DFT results

## TaIr5 (Cmmm), +1.5% biaxial strain in the (001) plane
HSE06 results
calculated E$_g$: 0.00 eV

## Co2Sn3 (P-3m1), on the lattice of Co2In3
HISS results
calculated E$_g$: 0.00 eV

## monoclinic MgCd$_2$PbSSe$_3$ (#6)
optB88-vdW results
calculated E$_g$: 0.52 eV

## orthorhombic BaSrBiInS$_5$ (#36)
AM05 results
remark: doubtful: it includes the strain energy of another functional's geometry
mixing enthalpy with respect to Cmc21 Ba$_2$BiInS$_5$ and Cmc21 Sr$_2$BiInS$_5$: 1.502 meV/atom

## CrB-type scandium monosilicide (#63), 7.5 GPa
r²SCAN results
calculated E$_g$: 0.00 eV
observed: ScSi (Cmcm) at ambient pressure: band gap 0 eV (metallic, no gap)

## monoclinic Ba$_2$Cu$_3$AgO$_4$ (#12), uniaxial strain ∥ [010]: +2%, transverse dimensions constant
HSE06 results
calculated E$_g$: 2.82 eV

## cubic CrIr$_3$ (#221), -0.75% (110) biaxial strain
LDA results
average volume per atom: 13.2 Å³ per atom

## orthorhombic NbWMoMn (#44)
PBEsol results
average DOS within approximately ±0.4 eV of the Fermi level: 0.583 states/eV per atom